DFT results

| Compound | Space group | Functional | States at the Fermi level [per eV per atom] |
|---|---|---|---|
| Au3SiBi | Pmn21 | r²SCAN | 0.21 |
| TiMnNi2Pt2Al2 | P-4m2 | r²SCAN | 0.59 |
| Sc2Cu4Be3 | Fmmm | r²SCAN | 0.51 |
| CuZn2Ga8 | C2/m | r²SCAN | 0.26 |
| Co4RuGa5 | P4/mmm | r²SCAN | 0.26 |
| Mg5Pt10Si16 | F-43m | r²SCAN | 0.17 |
| RhZn13 | C2/m | r²SCAN | 0.20 |
| Nb2Cr2C3 | C2/m | r²SCAN | 0.30 |
| SrCu5In | I-4m2 | r²SCAN | 0.33 |
| Pt3Ga | P4/mbm | r²SCAN | 0.54 |
| Sc2As | Pnma | r²SCAN | 0.52 |
| SmNiGa4 | Cmcm | r²SCAN | 0.31 |
| CoSn2 | Fm-3m | r²SCAN | 0.56 |
| ScCo2Al10 | Cmcm | r²SCAN | 0.33 |
| Ba3Fe2ScO8 | P2/c | r2SCAN+U | 0.34 |
| Cr4MnGa | C2/m | r²SCAN | 0.74 |
| Eu5Sn3H | I4/mcm | r²SCAN | 1.14 |
| Mg3In2Sn | P4/mmm | r²SCAN | 0.36 |
| Zr2Ni2Ge | P4/mbm | r²SCAN | 0.45 |
| Zr6PdGa | Pm-3 | r²SCAN | 1.14 |
| SrZn3 | Pnma | r²SCAN | 0.49 |
| YFe6Sn6 | Immm | r²SCAN | 0.38 |
| DyMn2Ge2 | I4/mmm | r²SCAN | 0.50 |
| Sc8OS3 | R-3m | r²SCAN | 0.65 |